crystal  space group  case  method  remark  result
GaP  -  Cu_Ga defect, defect charge -2, concentration 1e20 cm⁻³, carrier-phonon scattering not included  r2SCAN + T-matrix and Boltzmann transport  this method missed its lab check on dopants that give free carriers; the defect's scattering is probably a little low; the change in the bonds probably reaches beyond the atoms calculated  mean defect scattering rate of 0.5 THz phonons 0.0027 ns⁻¹; mean defect scattering rate of 1 THz phonons 0.044 ns⁻¹; mean defect scattering rate of 1.5 THz phonons 0.26 ns⁻¹; mean defect scattering rate of 2 THz phonons 1.2 ns⁻¹; mean defect scattering rate of 3 THz phonons 10 ns⁻¹
diamond cubic Si  Fd-3m  F on Si's site, neutral, 1 unpaired electron, F relaxed off the site, like an interstitial beside a vacancy, 1e20 defects/cm³  r2SCAN + T-matrix and Boltzmann transport  this method missed its lab check; leaves out scattering by the defect's spin or reorientation; rough, as its spin state depends on the k-points; rough, as an atom is too loosely held to be harmonic  mean defect scattering rate of 1 THz phonons 1.0 ns⁻¹; mean defect scattering rate of 1.5 THz phonons 12 ns⁻¹; mean defect scattering rate of 2 THz phonons 290 ns⁻¹; mean defect scattering rate of 3 THz phonons 150 ns⁻¹; mean defect scattering rate of 4 THz phonons 150 ns⁻¹; mean defect scattering rate of 6 THz phonons 180 ns⁻¹
ZnO  -  N_O defect, defect charge -1, concentration 1e20 cm⁻³, carrier-phonon scattering not included  HSE06 (partly with r2SCAN force constants) + T-matrix and Boltzmann transport  the same calculation in r2SCAN missed its lab check on dopants that give free carriers; the defect's scattering is probably a little low; the longest shear waves are probably too slow  mean defect scattering rate of 0.5 THz phonons 0.0034 ns⁻¹; mean defect scattering rate of 1 THz phonons 0.054 ns⁻¹
BN  F-43m  interstitial Ni, charge +2, 2 unpaired electrons, no free-carrier scattering, 1e20 defects/cm³  r2SCAN + T-matrix and Boltzmann transport  this method missed its lab check on dopants that give free carriers; the defect's scattering is probably a little low; leaves out scattering by the defect's spin or reorientation; rough, as a distortion around the defect is nearly unstable  mean defect scattering rate of 3 THz phonons 2.7 ns⁻¹; mean defect scattering rate of 4 THz phonons 11 ns⁻¹; mean defect scattering rate of 6 THz phonons 200 ns⁻¹; mean defect scattering rate of 8 THz phonons 580 ns⁻¹; mean defect scattering rate of 12 THz phonons 290 ns⁻¹; mean defect scattering rate of 16 THz phonons 160 ns⁻¹
diamond (C)  -  Br_C defect, defect charge +1, concentration 1e20 cm⁻³, carrier-phonon scattering not included  PBEsol (partly with r2SCAN force constants) + T-matrix and Boltzmann transport  the same calculation in r2SCAN missed its lab check on dopants that give free carriers; from a small supercell, whose images affect the defect strongly; the force constants are rough  mean defect scattering rate of 4 THz phonons 5.2 ns⁻¹; mean defect scattering rate of 6 THz phonons 160 ns⁻¹; mean defect scattering rate of 8 THz phonons 420 ns⁻¹; mean defect scattering rate of 12 THz phonons 120 ns⁻¹; mean defect scattering rate of 16 THz phonons 140 ns⁻¹; mean defect scattering rate of 24 THz phonons 130 ns⁻¹
zincblende GeSi  -  Nb_Ge defect, ordered model, q = -1, spin moment 2 μ_B, without phonon-carrier scattering, n_def = 1×10²⁰ cm⁻³  PBEsol (partly with r2SCAN force constants) + T-matrix and Boltzmann transport  the same calculation in r2SCAN missed its lab check on dopants that give free carriers; leaves out scattering by the defect's spin or reorientation; from a small supercell, whose images affect the defect strongly; the real, disordered material conducts heat much less well  mean defect scattering rate of 0.5 THz phonons 0.061 ns⁻¹; mean defect scattering rate of 1 THz phonons 1.1 ns⁻¹; mean defect scattering rate of 1.5 THz phonons 8.1 ns⁻¹; mean defect scattering rate of 2 THz phonons 160 ns⁻¹; mean defect scattering rate of 3 THz phonons 90 ns⁻¹; mean defect scattering rate of 4 THz phonons 73 ns⁻¹
3C-SiC  -  Na_Si defect, neutral charge state, spin moment 3 μ_B, defect density 1×10²⁰ cm⁻³  r2SCAN + T-matrix and Boltzmann transport  this method missed its lab check; leaves out scattering by the defect's spin or reorientation; the change in the bonds probably reaches beyond the atoms calculated  mean defect scattering rate of 2 THz phonons 0.53 ns⁻¹; mean defect scattering rate of 3 THz phonons 3.5 ns⁻¹; mean defect scattering rate of 4 THz phonons 22 ns⁻¹; mean defect scattering rate of 6 THz phonons 200 ns⁻¹; mean defect scattering rate of 8 THz phonons 120 ns⁻¹; mean defect scattering rate of 12 THz phonons 100 ns⁻¹
MgO  Fm-3m  interstitial Fe, charge +2, 4 unpaired electrons, no free-carrier scattering, 1e20 defects/cm³  PBEsol (partly with r2SCAN force constants) + T-matrix and Boltzmann transport  the same calculation in r2SCAN missed its lab check on dopants that give free carriers; the defect's scattering is probably a little low; leaves out scattering by the defect's spin or reorientation  mean defect scattering rate of 2 THz phonons 560 ns⁻¹; mean defect scattering rate of 3 THz phonons 150 ns⁻¹; mean defect scattering rate of 4 THz phonons 260 ns⁻¹; mean defect scattering rate of 6 THz phonons 230 ns⁻¹; mean defect scattering rate of 8 THz phonons 230 ns⁻¹; mean defect scattering rate of 12 THz phonons 300 ns⁻¹